First-principles data

Ni5OF8 [P-1, no. 2]
functional: r2SCAN+U
Young's modulus: 115 GPa

Th3Y4KAs6Te2 [R-3m, no. 166]
functional: DFT (r2SCAN)
Young's modulus: 99 GPa

NiZn2Mg5O8 [P4/mmm, no. 123]
functional: r2SCAN+U
Young's modulus: 284 GPa

CuBe3AlO5 [P63mc]
functional: r2SCAN+U
Young's modulus: 303 GPa

Sc3CsTe5 [C2/m, no. 12]
functional: r2SCAN+rVV10
Young's modulus: 49 GPa

Mo7Si15BAsO48 [P1, no. 1]
functional: r2SCAN+U
Young's modulus: 155 GPa

Sn2In5Sc3Zn2O18 [P3, no. 143]
functional: DFT (r2SCAN)
Young's modulus: 199 GPa

Sn22GdSbO48 [Cm, no. 8]
functional: DFT (r2SCAN)
Young's modulus: 246 GPa